Simulation summary

| Crystal | Space group | System | Method | Result |
|---|---|---|---|---|
| SiP | - | sheet, -2% biaxial strain in its plane | HSE06@PBE | electron affinity 3.6 eV |
| STi | P-6m2 | uniaxially strained by +1% along [0001] | DFT-PBEsol | mean Fermi velocity 2.301 10⁵ m/s; energy relative to the unstrained cell 1.232 meV/atom; uniaxial stress, positive in tension 2.861 GPa |